{"formula": "AlCo6Sn5", "sg": "Cmmm", "xc": "MACE-MPA-0 (machine-learned potential)", "remark": "without LO-TO splitting", "highest zone-center phonon frequency [cm-1]": 259}